First-principles data

Task: estimate the r2SCAN meta-GGA result for Al$_3$Sc$_2$Zn in Pmm2, No. 25.
Answer: interband part of Im ε(ω) at a photon energy of 3 eV 16 and interband part of Im ε(ω) at a photon energy of 5 eV 10

Q: What does r2SCAN meta-GGA give for BaAg5Ga2 in Immm?
A: The interband part of Im ε(ω) at a photon energy of 3 eV is 4.7 and the interband part of Im ε(ω) at a photon energy of 5 eV is 6.2.

Q: What does r2SCAN meta-GGA give for SrLaAg2Ge2 in P-3m1?
A: The interband part of Im ε(ω) at a photon energy of 0.5 eV is 31, the interband part of Im ε(ω) at a photon energy of 0.75 eV is 22, the interband part of Im ε(ω) at a photon energy of 1 eV is 17, the interband part of Im ε(ω) at a photon energy of 1.25 eV is 26, the interband part of Im ε(ω) at a photon energy of 1.5 eV is 20 and the interband part of Im ε(ω) at a photon energy of 2 eV is 16.

Q: What does r2SCAN meta-GGA give for YAuZn4 in P-6m2?
A: The interband part of Im ε(ω) at a photon energy of 0.5 eV is 98, the interband part of Im ε(ω) at a photon energy of 0.75 eV is 57, the interband part of Im ε(ω) at a photon energy of 1 eV is 23, the interband part of Im ε(ω) at a photon energy of 1.25 eV is 20, the interband part of Im ε(ω) at a photon energy of 1.5 eV is 15 and the interband part of Im ε(ω) at a photon energy of 2 eV is 16.

Q: What does r2SCAN meta-GGA give for Cu$_{12}$Dy$_2$Ga$_5$ in R$\bar{3}$m, No. 166?
A: The interband part of Im ε(ω) at a photon energy of 3 eV is 11 and the interband part of Im ε(ω) at a photon energy of 5 eV is 6.9.

Task: estimate the r2SCAN meta-GGA result for GaOSc$_2$Y in P4/mmm, No. 123.
Answer: interband part of Im ε(ω) at a photon energy of 3 eV 10 and interband part of Im ε(ω) at a photon energy of 5 eV 6.5

Q: What does r2SCAN meta-GGA give for InNi$_4$Si in Pmc2$_1$, No. 26?
A: The interband part of Im ε(ω) at a photon energy of 3 eV is 9.7 and the interband part of Im ε(ω) at a photon energy of 5 eV is 9.5.

Q: What does r2SCAN meta-GGA give for Au$_2$Mg$_3$Pd$_3$ in Pmmm, No. 47?
A: The interband part of Im ε(ω) at a photon energy of 3 eV is 8.4 and the interband part of Im ε(ω) at a photon energy of 5 eV is 4.9.

Task: estimate the r2SCAN meta-GGA result for Ca$_2$O$_6$SbSn in P2$_1$/m, No. 11.
Answer: interband part of Im ε(ω) at a photon energy of 3 eV 0.39 and interband part of Im ε(ω) at a photon energy of 5 eV 1.6

Q: What does r2SCAN meta-GGA give for CN$_2$O$_3$Y$_6$ in C2/m, No. 12?
A: The interband part of Im ε(ω) at a photon energy of 3 eV is 2.4 and the interband part of Im ε(ω) at a photon energy of 5 eV is 2.9.

Q: What does r2SCAN meta-GGA give for CaPd7Sb2 in I4/mmm?
A: The interband part of Im ε(ω) at a photon energy of 0.5 eV is 38, the interband part of Im ε(ω) at a photon energy of 0.75 eV is 50, the interband part of Im ε(ω) at a photon energy of 1 eV is 35, the interband part of Im ε(ω) at a photon energy of 1.25 eV is 23, the interband part of Im ε(ω) at a photon energy of 1.5 eV is 19 and the interband part of Im ε(ω) at a photon energy of 2 eV is 18.

Q: What does r2SCAN+rVV10 give for C$_2$TeY$_4$ in R$\bar{3}$m, No. 166?
A: The interband part of Im ε(ω) at a photon energy of 0.5 eV is 15, the interband part of Im ε(ω) at a photon energy of 0.75 eV is 7.3, the interband part of Im ε(ω) at a photon energy of 1 eV is 4.5, the interband part of Im ε(ω) at a photon energy of 1.25 eV is 5.1, the interband part of Im ε(ω) at a photon energy of 1.5 eV is 5.4 and the interband part of Im ε(ω) at a photon energy of 2 eV is 8.5.

Task: estimate the r2SCAN meta-GGA result for AlBa$_2$Ga$_2$ in C2/m, No. 12.
Answer: interband part of Im ε(ω) at a photon energy of 0.5 eV 38, interband part of Im ε(ω) at a photon energy of 0.75 eV 27, interband part of Im ε(ω) at a photon energy of 1 eV 26, interband part of Im ε(ω) at a photon energy of 1.25 eV 22, interband part of Im ε(ω) at a photon energy of 1.5 eV 22 and interband part of Im ε(ω) at a photon energy of 2 eV 22

Q: What does r2SCAN meta-GGA give for Ba3Cu2 in P-3m1?
A: The interband part of Im ε(ω) at a photon energy of 0.5 eV is 48, the interband part of Im ε(ω) at a photon energy of 0.75 eV is 33, the interband part of Im ε(ω) at a photon energy of 1 eV is 24, the interband part of Im ε(ω) at a photon energy of 1.25 eV is 17, the interband part of Im ε(ω) at a photon energy of 1.5 eV is 11 and the interband part of Im ε(ω) at a photon energy of 2 eV is 5.1.

Task: estimate the r2SCAN meta-GGA result for CuGe$_2$LaPt in P4/nmm, No. 129.
Answer: interband part of Im ε(ω) at a photon energy of 0.5 eV 49, interband part of Im ε(ω) at a photon energy of 0.75 eV 31, interband part of Im ε(ω) at a photon energy of 1 eV 20, interband part of Im ε(ω) at a photon energy of 1.25 eV 17, interband part of Im ε(ω) at a photon energy of 1.5 eV 16 and interband part of Im ε(ω) at a photon energy of 2 eV 14

Task: estimate the r2SCAN meta-GGA result for Pt$_2$Si$_2$Sr$_3$ in Immm, No. 71.
Answer: interband part of Im ε(ω) at a photon energy of 0.5 eV 54, interband part of Im ε(ω) at a photon energy of 0.75 eV 45, interband part of Im ε(ω) at a photon energy of 1 eV 28, interband part of Im ε(ω) at a photon energy of 1.25 eV 21, interband part of Im ε(ω) at a photon energy of 1.5 eV 14 and interband part of Im ε(ω) at a photon energy of 2 eV 11

Task: estimate the r2SCAN meta-GGA result for AlNi$_3$Ti$_2$ in Cmmm, No. 65.
Answer: interband part of Im ε(ω) at a photon energy of 3 eV 23 and interband part of Im ε(ω) at a photon energy of 5 eV 8.9

Task: estimate the r2SCAN meta-GGA result for VAs2 in C2/m.
Answer: interband part of Im ε(ω) at a photon energy of 3 eV 25 and interband part of Im ε(ω) at a photon energy of 5 eV 16

Task: estimate the r2SCAN meta-GGA result for Rh$_2$SrZn$_2$ in I4/mmm, No. 139.
Answer: interband part of Im ε(ω) at a photon energy of 0.5 eV 25, interband part of Im ε(ω) at a photon energy of 0.75 eV 33, interband part of Im ε(ω) at a photon energy of 1 eV 32, interband part of Im ε(ω) at a photon energy of 1.25 eV 25, interband part of Im ε(ω) at a photon energy of 1.5 eV 23 and interband part of Im ε(ω) at a photon energy of 2 eV 23

Q: What does r2SCAN meta-GGA give for ordered Mg$_{1.5}$Zn$_{0.5}$Rh in Cmmm, No. 65?
A: The interband part of Im ε(ω) at a photon energy of 3 eV is 8.5 and the interband part of Im ε(ω) at a photon energy of 5 eV is 3.6.

Task: estimate the r2SCAN meta-GGA result for HfMn$_3$Rh$_4$ in Im$\bar{3}$m, No. 229.
Answer: interband part of Im ε(ω) at a photon energy of 0.5 eV 33, interband part of Im ε(ω) at a photon energy of 0.75 eV 17, interband part of Im ε(ω) at a photon energy of 1 eV 19, interband part of Im ε(ω) at a photon energy of 1.25 eV 42, interband part of Im ε(ω) at a photon energy of 1.5 eV 31 and interband part of Im ε(ω) at a photon energy of 2 eV 16

Q: What does r2SCAN meta-GGA give for La4Pd12Ag in Im-3m?
A: The interband part of Im ε(ω) at a photon energy of 3 eV is 18 and the interband part of Im ε(ω) at a photon energy of 5 eV is 9.6.

Q: What does r2SCAN meta-GGA give for VGa3 in I4/mmm?
A: The interband part of Im ε(ω) at a photon energy of 3 eV is 24 and the interband part of Im ε(ω) at a photon energy of 5 eV is 20.

Task: estimate the r2SCAN meta-GGA result for Al$_7$Ga$_2$W$_2$ in C2/m, No. 12.
Answer: interband part of Im ε(ω) at a photon energy of 0.5 eV 33, interband part of Im ε(ω) at a photon energy of 0.75 eV 20, interband part of Im ε(ω) at a photon energy of 1 eV 18, interband part of Im ε(ω) at a photon energy of 1.25 eV 21, interband part of Im ε(ω) at a photon energy of 1.5 eV 21 and interband part of Im ε(ω) at a photon energy of 2 eV 18

Task: estimate the r2SCAN meta-GGA result for Mo$_2$PdRh$_9$ in P4/mmm, No. 123.
Answer: interband part of Im ε(ω) at a photon energy of 3 eV 24 and interband part of Im ε(ω) at a photon energy of 5 eV 5.6

Task: estimate the r2SCAN+rVV10 result for La8P3Se4S in R-3m.
Answer: interband part of Im ε(ω) at a photon energy of 3 eV 4.5 and interband part of Im ε(ω) at a photon energy of 5 eV 6.8

Q: What does r2SCAN meta-GGA give for Rh2Zn2Al7 in C2/m?
A: The interband part of Im ε(ω) at a photon energy of 3 eV is 19 and the interband part of Im ε(ω) at a photon energy of 5 eV is 9.4.

Task: estimate the r2SCAN meta-GGA result for Ca2Ag3Sn2 in C2/m.
Answer: interband part of Im ε(ω) at a photon energy of 0.5 eV 43, interband part of Im ε(ω) at a photon energy of 0.75 eV 25, interband part of Im ε(ω) at a photon energy of 1 eV 24, interband part of Im ε(ω) at a photon energy of 1.25 eV 24, interband part of Im ε(ω) at a photon energy of 1.5 eV 27 and interband part of Im ε(ω) at a photon energy of 2 eV 18

Task: estimate the r2SCAN meta-GGA result for ErPPd in Pnma, No. 62.
Answer: interband part of Im ε(ω) at a photon energy of 0.5 eV 7.5, interband part of Im ε(ω) at a photon energy of 0.75 eV 9.2, interband part of Im ε(ω) at a photon energy of 1 eV 12, interband part of Im ε(ω) at a photon energy of 1.25 eV 9.4, interband part of Im ε(ω) at a photon energy of 1.5 eV 11 and interband part of Im ε(ω) at a photon energy of 2 eV 16

Task: estimate the r2SCAN meta-GGA result for NpSi$_3$ in Pm$\bar{3}$m, No. 221.
Answer: interband part of Im ε(ω) at a photon energy of 0.5 eV 43, interband part of Im ε(ω) at a photon energy of 0.75 eV 50, interband part of Im ε(ω) at a photon energy of 1 eV 46, interband part of Im ε(ω) at a photon energy of 1.25 eV 58, interband part of Im ε(ω) at a photon energy of 1.5 eV 67 and interband part of Im ε(ω) at a photon energy of 2 eV 45

Task: estimate the r2SCAN meta-GGA result for GeN$_2$Sr$_2$ in Cmce, No. 64.
Answer: interband part of Im ε(ω) at a photon energy of 3 eV 4.5 and interband part of Im ε(ω) at a photon energy of 5 eV 4.6

Q: What does r2SCAN meta-GGA give for Co$_3$Ir in Pmmn, No. 59?
A: The interband part of Im ε(ω) at a photon energy of 3 eV is 19 and the interband part of Im ε(ω) at a photon energy of 5 eV is 7.0.